Calculated properties

HSE06 predicts that monoclinic Tl2TeF (space group C2/m) has a calculated band gap of the monolayer of 2.16 eV.

HSE06 predicts that interstitial Sb in Al4SbAs3 (space group P-43m) (remark: further charges may be stable) has a (+3/+1) CTL above the VBM of 0.19 eV, a (+3/+1) CTL below the CBM of 1.17 eV, a (+1/-1) CTL above the VBM of 1.13 eV and a (+1/-1) CTL below the CBM of 0.23 eV.

r2SCAN with HSE06 band edges predicts that a tin substitutional on tellurium in monoclinic TeSeO4 (space group Cc) (remark: further charges may be stable) has a (0/-2) CTL above the VBM of 2.51 eV and a (0/-2) CTL below the CBM of 1.68 eV.

r2SCAN with HSE06 band edges gives S on O's site in β-Mg2P2O7 (space group C2/m) (site 8j at 0.23 0.15 0.22) (remark: further charges may be stable) an emission linewidth at 300 K for electron capture by the +1 charge state of 0.83 eV.

r2SCAN gives a random alloy of Cd0.25Zn0.75GeP2 (space group I-42d) an average nearest-neighbor distance d(Cd–P) of 2.51 Å and an average nearest-neighbor distance d(Zn–P) of 2.38 Å.

r2SCAN with HSE06 band edges predicts that a nitrogen substitutional on oxygen in triclinic Bi4Ta2O11 (space group P-1) (Wyckoff position 2i (0.09, 0.61, 0.12)) (remark: further charges may be stable) has an emission linewidth at 300 K for electron capture by the 0 charge state of 0.55 eV.

HSE06 gives the (10-10) surface of CaZn7O8 (space group P3m1) (ending in Zn2O over O, from the bulk band edges) a CBM depth below vacuum of 4.52 eV.

r2SCAN with HSE06 band edges predicts that a thulium substitutional on magnesium in magnesite (MgCO3) (in the growth environment that most promotes this defect) has a ΔE_f(q = +1) with the Fermi energy at the VBM of -2.63 eV, a ΔE_f(q = 0) with the Fermi energy at the VBM of 3.09 eV and a ΔE_f(q = -1) with the Fermi energy at the VBM of 9.06 eV.

r2SCAN gives the (101) surface of IrAu4Zn5 (space group P4/mmm) (ending in AuZn over AuZn and IrZn) an Au surface-atom displacement along the outward normal, referenced to the slab center of -0.28 Å and a Zn surface-atom displacement along the outward normal, referenced to the slab center of 0.43 Å.

r2SCAN+U predicts that a random mixed crystal of Cr0.75Ru0.25O2 (space group P42/mnm) has an average nearest-neighbor distance d(Cr–O) of 1.93 Å and an average nearest-neighbor distance d(Ru–O) of 1.93 Å.

r2SCAN predicts that the orthorhombic La2BiCuS5(101) surface (space group Pnma) (LaS termination above Bi, from the bulk band edges) has a CBM depth below vacuum of 3.94 eV.

r2SCAN gives the nitrogen–nitrogen complex (N_O–N_O) in sinoite (Si2N2O) an E_bind for N_O^{+1} + N_O^{+1} → (N_O–N_O)^{+2} (energy cost of separating the pair) of 1.33 eV, an E_bind for N_O^{0} + N_O^{+1} → (N_O–N_O)^{+1} (energy cost of separating the pair) of 1.57 eV, an E_bind for N_O^{0} + N_O^{0} → (N_O–N_O)^{0} (energy cost of separating the pair) of 0.27 eV and an E_bind for N_O^{-1} + N_O^{-1} → (N_O–N_O)^{-2} (energy cost of separating the pair) of -0.53 eV.

r2SCAN+rVV10 predicts that the chalcopyrite CuInTe2(110) surface (Te termination above CuIn, from the bulk band edges) has a CBM depth below vacuum of 4.31 eV.

r2SCAN+rVV10 with HSE06 band edges gives a silicon substitutional on gallium in cubic Ga3AlSb4 (space group P-43m) a (+1/0) CTL above the VBM of 1.05 eV and a (+1/0) CTL below the CBM of 0.01 eV.

r2SCAN with HSE06 band edges predicts that a lithium substitutional on calcium in orthorhombic Ca4(CN2)N2 (space group Pnma) (Wyckoff position 4c at (0.11, 0.25, 0.17), growth conditions giving the defect its lowest formation energy) has a ΔE_f(q = +3) with the Fermi energy at the VBM of -0.12 eV, a ΔE_f(q = +2) with the Fermi energy at the VBM of 0.56 eV, a ΔE_f(q = +1) with the Fermi energy at the VBM of 1.80 eV, a ΔE_f(q = 0) with the Fermi energy at the VBM of 1.41 eV and a ΔE_f(q = -1) with the Fermi energy at the VBM of 2.23 eV.

HSE06 gives C on As's site in ZnSiAsP (space group I212121) a (0/-1) CTL above the VBM of 0.04 eV and a (0/-1) CTL below the CBM of 1.78 eV.

r2SCAN with HSE06 band edges predicts that a promethium substitutional on strontium in orthorhombic Sr2ScGaS5 (space group Cmc21) (site 4a: 0 0.13 0.36) (remark: further charges may be stable) has an unpaired electron count excluding 4f shells at charge +1 of 0.00 and an unpaired electron count excluding 4f shells at charge 0 of 1.

r2SCAN with HSE06 band edges gives Mg on Na's site in NaZnPO4 (space group P21/c) (in the growth that favours it most) (remark: further charges may be stable) an E_form (E_F at midgap) of 0.15 eV.

r2SCAN predicts that a single silicon impurity atom in orthorhombic Yb3Pd (space group Pnma) (remark: it replaces Pd; with a chemical potential of -2.06 eV for the replaced atom) has a ΔH_sol (elemental solute reference) of -1.29 eV.

r2SCAN with HSE06 band edges gives Sc vacancy in ScInO3 (space group R-3) (remark: further charges may be stable) an unpaired electron number in the q = +3 state of 0.00, an unpaired electron number in the q = +2 state of 1, an unpaired electron number in the q = +1 state of 0.00, an unpaired electron number in the q = -2 state of 1 and an unpaired electron number in the q = -3 state of 0.00.

r2SCAN with HSE06 band edges gives a sulfur substitutional on nitrogen in cubic Zn4P6ON12 (space group I-43m) (μ_i fixed by the host's decomposition phases) (remark: further charges may be stable) an E_form (E_F at midgap) of 4.91 eV.

HSE06 gives the tetragonal TlEuMo2O8(100) surface (space group P4/nnc) (2 O termination above 2 O and TlEuMo2, from the bulk band edges) a CBM depth below vacuum of 5.41 eV.

r2SCAN gives a single aluminum impurity atom in cubic Mn (space group P4132) (remark: it replaces Mn) a ΔH_sol (elemental solute reference) of -0.77 eV and a ΔV of -1.9 Å³ per solute atom.

r2SCAN+rVV10 gives electron self-trapping in monoclinic C14H10Br2Cu2N4 (space group C2/c) (remark: the carrier may be free) a self-trapping energy E_ST of 0.08 eV, a level position below the CBM of 0.27 eV and an energy cost of the lattice distortion of 0.19 eV.